Calculated properties

Crystal, Case, Theory, Remark, XPS chemical shift ΔEb of the In 3d level relative to its mean in the defect-free film [eV]
amorphous phase of InGaZnO4 (3 K/ps quench), "In atom (neighbours O at 2.08, 2.08, 2.18, 2.18 and 2.25 Å; nearest metal Zn at 2.96 Å; 3.48 Å from the defect) at an O vacancy (charge +2; the missing O was bonded to 2 In and 1 Ga; nearest metals In at 2.5 Å, In at 2.6 Å, Ga at 2.6 Å, Ga at 3.2 Å and Zn at 3.2 Å)", HSE06 ΔSCF on r2SCAN geometries, "not checked against measurements; a learned potential made the glass; without the cell's charged background, about 0.2 eV higher per unit of positive charge", 0.05